Gd3Fe5O12 garnet: theory against experiment

### C11
| source | value | notes |
|---|---|---|
| experiment | 273.1 GPa | garnet, 298 K |
| PET-OMat-S (machine-learned potential) | 235.8 GPa | calculated |
| r2SCAN | 264.4 GPa | calculated |